Simulation summary

| formula | space group | system | experiment | theory | smallest direct energy gap from single-shot GW with r²SCAN orbitals and eigenvalues [eV] | ΔEg (direct minus fundamental, G0W0 from r²SCAN) [eV] |
|---|---|---|---|---|---|---|
| K2Se5 | P212121, orthorhombic | start: r²SCAN | - | G₀W₀@r²SCAN | 1.93 | 0.04 |
| wurtzite MgSe | P63mc | start: r²SCAN | MgSe (zinc blende, F-43m): band gap 4.05 eV (300 K) | G₀W₀@r²SCAN | 4.61 | 0.00 |